Within r2SCAN+rVV10, a surface Ga atom (bonded to 3 N, and to O of the adsorbate; 0.1 Å above the adsorbate-free surface's top heavy atom) beside reacted H2O (split into OH (on Ga) and H (on N)) on bare GaN (10-10) substrate (coverage 1.01 per nm²) (remark: other products may be lower) is found to have a d_Ga-N of 1.95 Å and a distance from surface Ga to the bonded O atom of the adsorbate of 1.80 Å.